DFT results

CdZn₃O₄ (cadmium zinc oxide) (space group R3̄m) was studied in DFT (PBEsol), where its bulk modulus B equals 175 GPa.
Within r2SCAN meta-GGA, TaNbNi6 (space group Cmmm) is found to have a ρ_calc of 10.79 g cm⁻³, an average nearest-neighbour interatomic distance of 2.547 Å, a unit-cell edge length a of 5.097 Å, a lattice parameter b of 7.419 Å, a c of 5.096 Å and a mean separation ⟨d⟩ between tantalum and its 12 closest neighbors of 2.573 Å.
Within DD-RSH-CAM, NaScH₄ (sodium scandium hydride) (space group Cmcm) is found to have a calculated smallest direct gap of 3.789 eV.
Within DFT (PBEsol), ZrSiO4 (space group I-4m2) is found to have a θD^el of 361.2 K. Experimentally, ZrSiO4 (zircon, metamict) has a Debye temperature of 607.5 K (single crystal, 298 K, from elastic constants, metamict (radiation-damaged), another sample, Hill average, ultrasonic pulse).
Within RS-DDH, CsRbLi2Hg2S4 (space group Cmm2) is found to have a calculated band gap of 4.21 eV.
Within DFT (PBEsol), Sc2PdCu2 (space group I4/mmm) is found to have a bulk modulus B of 119 GPa.
MgSc₂ZrO₆ (magnesium scandium zirconium oxide) (space group R3) was studied in GW (G0W0 from HSE06), where its calculated band gap equals 7.12 eV.
TaHfWMo intermetallic (space group F4̄3m) was studied in PET-OMat-S (machine-learned potential), where its aggregate compressional wave velocity VP equals 4.061 km s⁻¹, its S-wave velocity of the polycrystalline material equals 1.678 km s⁻¹ and its θD^el equals 217.2 K.
AsGa₃P₂ (space group I4̄m2) ((001) in-plane biaxial strain of -3%, no out-of-plane cell relaxation) was studied in DFT-LDA, where its calculated band gap equals 1.10 eV.
Within DFT (PBEsol), MgWPd₆ intermetallic (space group P4/mmm) is found to have a volume per atom of 14.7 A^3/atom.
Cd₄STe₃ (space group P4̄3m) was studied in PET-OMAD-S (machine-learned potential), where its volume per atom equals 31.7 A^3/atom.
Within vdW-DF3-opt2, LiYAl₄ intermetallic (space group P3̄m1) (remark: doubtful: it includes the strain energy of another functional's geometry) is found to have an E_f of -0.31 eV atom⁻¹.
Within DFT (PBEsol), Hf₃ZrSn₂C₂ (hafnium zirconium tin carbide) (space group P3m1) is found to have an E_f of -0.86 eV atom⁻¹.
K₂CaZnF₆ (potassium calcium zinc fluoride) (space group Fm3̄m) was studied in PET-MAD-S 1.6 (machine-learned potential), where its volume per atom equals 15.0 A^3/atom.
H₂ILa (space group R3̄m) (strained +4.5% in shear between [112̄0] and [11̄00]) was studied in r²SCAN+D3(BJ), where its frequency of the lowest Γ-point optical mode (negative values denote imaginary frequencies) equals 34.96 cm⁻¹.
Within HSE06 hybrid DFT, SrCa₃F₈ (strontium calcium fluoride) (space group Pm3̄m) (remark: doubtful: it includes the strain energy of another functional's geometry) is found to have a mixing enthalpy with respect to Fm3̄m CaF₂ and Fm3̄m SrF₂ of 12.08 meV per atom.